LDA on r2SCAN+rVV10 geometries predicts that a free-standing (111) film of 5 cation layers cut from rhombohedral (R3) HfO2 (indexed on a 5.1 × 5.1 × 5.1 Å cell, 1×2 cell, with 1 × (O²⁻ added on the positive face and O²⁻ taken off on the negative face) per 88 Å² cell, faces named by its polarization as cut) (remark: not checked against measurements; the film left that phase as it relaxed, and what it became depends on the search; rough, as the bare film leaves this phase) has a total-energy difference from the pristine slab per charge pair introduced at the surfaces (negative = stabilizing) of -1.031 eV. LDA on r2SCAN+rVV10 geometries predicts that a free-standing (001) slab of polar orthorhombic (Pca21) Hf0.5Zr0.5O2 with 4 cation layers (polar axis c, Hf and Zr in alternate planes, 1×2 cell, with 1 × (O²⁻ added on the positive face and O²⁻ taken off on the negative face) per 53 Å² cell) (remark: not checked against measurements; it may have no barrier to the lower form; rough, as the bare film leaves this phase; only metastable) has a total-energy difference from the pristine slab per charge pair introduced at the surfaces (negative = stabilizing) of 2.341 eV. r2SCAN on r2SCAN+rVV10 geometries predicts that a free-standing (001) slab of polar orthorhombic (Pca21) ZrO2 with 4 cation layers (polar axis c, with 1 × (OH⁻ added on the positive face and H⁺ added on the negative face) per 27 Å² cell) (remark: not checked against measurements; rough, as the bare film leaves this phase) has a reaction energy relative to the bare film per pair of charges added to the surfaces, with uptake of H2O (negative if favorable) of -0.774 eV.